Q: What does r2SCAN with HSE06's shift give for melt-quenched amorphous HZO (Hf:Zr = 65:35) (remark: a learned potential made the glass)?
A: The calculated band gap energy by the Tauc method is 5.27 eV and the refractive index n at λ = 633 nm is 2.120.